Q: What does HSE06 (partly with r²SCAN force constants) + T-matrix and Boltzmann transport give for Pb substituting for Ga (Pb_Ga) in rhombohedral GaInO4Zn in R3m, rhombohedral (orientationally averaged, ordered configuration, 1×10²⁰ cm⁻³ defects in the +1 charge state, without scattering by free carriers) (remark: the same calculation in r2SCAN missed its lab check on dopants that give free carriers; the defect's scattering is probably a little low; the real, disordered material conducts heat much less well)?
A: The k_L (T = 300 K, boundary scattering length 20 nm) is 4.95 W/(m·K), the k_L (T = 300 K, boundary scattering length 100 nm) is 8.09 W/(m·K) and the k_L (T = 300 K, boundary scattering length 1000 nm) is 13.0 W/(m·K).

Q: What does r²SCAN + T-matrix and Boltzmann transport give for I substituting for C (I_C) in β-CSi (defect charge +1, carrier-phonon scattering not included) (remark: this method missed its lab check on dopants that give free carriers; the defect's scattering is probably a little low; may not be converged in the phonon mesh; rough, as it's largely extrapolated to long waves)?
A: The κ_lat(300 K) at a defect concentration of 1×10²¹ cm⁻³ is 53.7 W/(m·K).